Computed values

When an O atom (bonded to 3 In and 1 Zn; 3.50 Å from the defect) at an O vacancy with one H 4.1 Å away (charge -1; as H on metal; the missing O was bonded to 2 In and 2 Zn; the metals nearest to the vacant site are Zn at 1.6 Å, In at 1.8 Å, In at 2.5 Å, In at 3.1 Å and Zn at 3.3 Å) in amorphous indium zinc oxide with an atomic In:Zn ratio of 1:1 is calculated with r2SCAN (remark: not checked against measurements; a learned potential made the glass; metals trap two of the electrons, and in HSE06 such forms are almost never as stable as charge +1; without the cell's charged background, about 0.2 eV higher per unit of positive charge; with the core hole its sign may differ), the O 1s binding energy shift without final-state effects, relative to the O average in the defect-free film is 0.06 eV and the initial-state O 1s core-level binding energy shift relative to the same atom in the defect-free structure is -0.15 eV.

We ran r2SCAN on an O atom (bonded to 3 In and 1 Zn; 2.78 Å from the defect) (the higher in shift of 2 such) at an O vacancy (charge 0; the missing O was bonded to 3 In; nearest metals In at 1.5 Å, In at 1.9 Å, In at 2.7 Å, In at 2.8 Å and Zn at 2.9 Å) in amorphous In-Zn oxide (In:Zn = 5:1) (remark: not checked against measurements; a learned potential made the glass; with the core hole its sign may differ) and found that its O 1s binding energy shift without final-state effects, relative to the O average in the defect-free film is 0.29 eV and its initial-state O 1s core-level binding energy shift relative to the same atom in the defect-free structure is 0.26 eV.

When an O atom (bonded to 2 In and 1 Zn; 2.80 Å from the defect) at an O vacancy with one H 2.6 Å away (charge -1; as H on metal; the missing O was bonded to 2 In and 1 Zn; the metals nearest to the vacant site are Zn at 1.7 Å, In at 1.7 Å, In at 1.9 Å, In at 3.2 Å and Zn at 3.7 Å) in amorphous indium zinc oxide with an atomic In:Zn ratio of 1:2 is calculated with r2SCAN (remark: not checked against measurements; a learned potential made the glass; metals trap two of the electrons, and in HSE06 such forms are almost never as stable as charge +1; without the cell's charged background, about 0.2 eV higher per unit of positive charge; with the core hole its sign may differ), the O 1s binding energy shift without final-state effects, relative to the O average in the defect-free film is 0.04 eV and the initial-state O 1s core-level binding energy shift relative to the same atom in the defect-free structure is 0.19 eV.

When an O atom (bonded to 2 In and 2 Zn; 3.27 Å from the defect) at interstitial H (charge -1; as a hydroxyl; nearest metals Zn at 2.6 Å, In at 2.7 Å, Ga at 2.8 Å, Zn at 2.8 Å and In at 2.8 Å) in amorphous multicomponent oxide with In, Ga and Zn cations in a mole ratio of 5:1:6 is calculated with r2SCAN (remark: not checked against measurements; a learned potential made the glass; it may ionize in a larger cell; metals trap two of the electrons, and in HSE06 such forms are almost never as stable as charge +1; without the cell's charged background, about 0.2 eV higher per unit of positive charge; with the core hole its sign may differ), the O 1s binding energy shift without final-state effects, relative to the O average in the defect-free film is -0.34 eV and the initial-state O 1s core-level binding energy shift relative to the same atom in the defect-free structure is 0.01 eV.

When an O atom (bonded to 2 Ga and 2 Zn; 2.76 Å from the defect) at an O vacancy (charge +2; the missing O was bonded to 2 Ga and 1 Zn; nearest metals Ga at 1.7 Å, Ga at 2.0 Å, Zn at 2.3 Å, Ga at 2.6 Å and Ga at 2.7 Å) in amorphous gallium zinc oxide with an atomic Ga:Zn ratio of 1:1 is calculated with r2SCAN (remark: not checked against measurements; a learned potential made the glass; without the cell's charged background, about 0.2 eV higher per unit of positive charge; with the core hole its sign may differ), the O 1s binding energy shift without final-state effects, relative to the O average in the defect-free film is 1.28 eV and the initial-state O 1s core-level binding energy shift relative to the same atom in the defect-free structure is 0.22 eV.

When an O atom (bonded to 2 In and 1 Ga; 2.85 Å from the defect) at interstitial H (charge +1; as a hydroxyl; nearest metals Ga at 2.4 Å, Ga at 2.6 Å, Ga at 2.8 Å, In at 3.1 Å and Zn at 3.1 Å) in amorphous multicomponent oxide with In, Ga and Zn cations in a mole ratio of 2:1:1 is calculated with r2SCAN (remark: not checked against measurements; a learned potential made the glass; without the cell's charged background, about 0.2 eV higher per unit of positive charge; with the core hole its sign may differ), the O 1s binding energy shift without final-state effects, relative to the O average in the defect-free film is -0.33 eV and the initial-state O 1s core-level binding energy shift relative to the same atom in the defect-free structure is -0.01 eV.

When an O atom (bonded to 2 In and 1 Ga; 3.00 Å from the defect) at an O vacancy (charge +2; the missing O was bonded to 3 In and 1 Ga; nearest metals In at 2.3 Å, In at 2.4 Å, Ga at 2.4 Å, In at 2.5 Å and Ga at 3.7 Å) in amorphous multicomponent oxide with In, Ga and Zn cations in a mole ratio of 3:2:1 is calculated with r2SCAN (remark: not checked against measurements; a learned potential made the glass; without the cell's charged background, about 0.2 eV higher per unit of positive charge; with the core hole its sign may differ), the O 1s binding energy shift without final-state effects, relative to the O average in the defect-free film is -0.17 eV and the initial-state O 1s core-level binding energy shift relative to the same atom in the defect-free structure is 0.14 eV.

When an O atom (bonded to 2 Ga and 1 Zn; 3.61 Å from the defect) at an O vacancy holding one H (charge +1; as H on metal; the missing O was bonded to 1 Ga and 3 Zn; nearest metals Ga at 1.8 Å, Zn at 2.3 Å, Zn at 2.4 Å, Zn at 2.5 Å and Zn at 3.6 Å) in amorphous gallium zinc oxide with an atomic Ga:Zn ratio of 1:2 is calculated with r2SCAN (remark: not checked against measurements; a learned potential made the glass; without the cell's charged background, about 0.2 eV higher per unit of positive charge; with the core hole its sign may differ), the O 1s binding energy shift without final-state effects, relative to the O average in the defect-free film is 0.13 eV and the initial-state O 1s core-level binding energy shift relative to the same atom in the defect-free structure is 0.03 eV.

We ran r2SCAN on an O atom (bonded to 2 In and 1 Zn; 3.66 Å from the defect) at an O vacancy with one H 2.3 Å away (charge -1; as H on metal; the missing O was bonded to 3 In and 1 Ga; the metals nearest to the vacant site are In at 1.9 Å, In at 1.9 Å, Ga at 2.1 Å, In at 2.6 Å and Ga at 3.6 Å) in amorphous InGaZnO₄ (remark: not checked against measurements; a learned potential made the glass; it may ionize in a larger cell; metals trap two of the electrons, and in HSE06 such forms are almost never as stable as charge +1; without the cell's charged background, about 0.2 eV higher per unit of positive charge; with the core hole its sign may differ) and found that its O 1s binding energy shift without final-state effects, relative to the O average in the defect-free film is -0.19 eV and its initial-state O 1s core-level binding energy shift relative to the same atom in the defect-free structure is 0.22 eV.

We ran r2SCAN on an O atom (bonded to 1 In and 2 Zn; to 2 In and 2 Zn without the defect; 3.48 Å from the defect) at interstitial H (charge -1; as a hydroxyl; nearest metals Zn at 2.6 Å, Zn at 2.7 Å, Ga at 2.7 Å, In at 2.8 Å and Ga at 2.9 Å) in amorphous In-Ga-Zn oxide (In:Ga:Zn = 1:3:2) (remark: not checked against measurements; a learned potential made the glass; metals trap two of the electrons, and in HSE06 such forms are almost never as stable as charge +1; without the cell's charged background, about 0.2 eV higher per unit of positive charge; with the core hole its sign may differ) and found that its O 1s binding energy shift without final-state effects, relative to the O average in the defect-free film is -0.64 eV and its initial-state O 1s core-level binding energy shift relative to the same atom in the defect-free structure is -0.23 eV.

When an O atom (bonded to 3 Ga; 3.46 Å from the defect) (the lower in shift of 2 such) at interstitial H (charge +1; as a hydroxyl; nearest metals Ga at 2.3 Å, Ga at 2.3 Å, Ga at 2.5 Å, Ga at 2.5 Å and Ga at 3.1 Å) in amorphous Ga₂O₃ is calculated with r2SCAN (remark: not checked against measurements; a learned potential made the glass; without the cell's charged background, about 0.2 eV higher per unit of positive charge; with the core hole its sign may differ), the O 1s binding energy shift without final-state effects, relative to the O average in the defect-free film is -0.30 eV and the initial-state O 1s core-level binding energy shift relative to the same atom in the defect-free structure is 0.18 eV.

We ran r2SCAN on an O atom (bonded to 2 Ga and 1 Zn; 3.06 Å from the defect) at an O vacancy (charge +2; the missing O was bonded to 1 In, 2 Ga and 1 Zn; nearest metals In at 2.4 Å, Ga at 2.5 Å, Zn at 2.7 Å, Ga at 2.8 Å and Zn at 3.2 Å) in amorphous multicomponent oxide with In, Ga and Zn cations in a mole ratio of 1:4:1 (remark: not checked against measurements; a learned potential made the glass; includes a lasting rearrangement of the glass; without the cell's charged background, about 0.2 eV higher per unit of positive charge; with the core hole its sign may differ) and found that its O 1s binding energy shift without final-state effects, relative to the O average in the defect-free film is -0.39 eV and its initial-state O 1s core-level binding energy shift relative to the same atom in the defect-free structure is 0.02 eV.

When an O atom (bonded to 2 Ga and 1 Zn; 2.91 Å from the defect) at an O vacancy holding one H (charge +1; as H on metal; the missing O was bonded to 1 In and 2 Ga; nearest metals Ga at 1.8 Å, Ga at 2.2 Å, In at 3.3 Å, In at 3.4 Å and Ga at 3.5 Å) in amorphous multicomponent oxide with In, Ga and Zn cations in a mole ratio of 1:2:1 is calculated with r2SCAN (remark: not checked against measurements; a learned potential made the glass; without the cell's charged background, about 0.2 eV higher per unit of positive charge; with the core hole its sign may differ), the O 1s binding energy shift without final-state effects, relative to the O average in the defect-free film is -0.30 eV and the initial-state O 1s core-level binding energy shift relative to the same atom in the defect-free structure is 0.04 eV.

We ran r2SCAN on an O atom (bonded to 3 Ga; 1.97 Å from the defect) at an O vacancy (charge +2; the missing O was bonded to 3 Ga; nearest metals Ga at 1.8 Å, Ga at 2.0 Å, Ga at 2.3 Å, Ga at 2.5 Å and Ga at 3.2 Å) in amorphous indium gallium oxide with an atomic In:Ga ratio of 1:5 (remark: not checked against measurements; a learned potential made the glass; includes a lasting rearrangement of the glass; without the cell's charged background, about 0.2 eV higher per unit of positive charge; with the core hole its sign may differ) and found that its O 1s binding energy shift without final-state effects, relative to the O average in the defect-free film is -0.14 eV and its initial-state O 1s core-level binding energy shift relative to the same atom in the defect-free structure is 0.13 eV.

When an O atom (bonded to 1 Ga and 2 Zn; 2.30 Å from the defect) at an O vacancy (charge +2; the missing O was bonded to 2 Ga and 2 Zn; nearest metals Ga at 2.2 Å, Zn at 2.4 Å, Ga at 2.4 Å, Zn at 2.7 Å and Zn at 2.8 Å) in amorphous Ga-Zn oxide (Ga:Zn = 2:1) is calculated with r2SCAN (remark: not checked against measurements; a learned potential made the glass; without the cell's charged background, about 0.2 eV higher per unit of positive charge; with the core hole its sign may differ), the O 1s binding energy shift without final-state effects, relative to the O average in the defect-free film is 0.12 eV and the initial-state O 1s core-level binding energy shift relative to the same atom in the defect-free structure is 0.56 eV.

When an O atom (bonded to 3 Ga; 3.02 Å from the defect) at an O vacancy holding one H (charge -1; as H on metal; the missing O was bonded to 2 Ga and 1 Zn; nearest metals Ga at 1.6 Å, Ga at 1.6 Å, Zn at 2.3 Å, Ga at 2.9 Å and Ga at 3.1 Å) in amorphous gallium zinc oxide with an atomic Ga:Zn ratio of 5:1 is calculated with r2SCAN (remark: not checked against measurements; a learned potential made the glass; metals trap two of the electrons; without the cell's charged background, about 0.2 eV higher per unit of positive charge; with the core hole its sign may differ), the O 1s binding energy shift without final-state effects, relative to the O average in the defect-free film is 0.62 eV and the initial-state O 1s core-level binding energy shift relative to the same atom in the defect-free structure is 0.10 eV.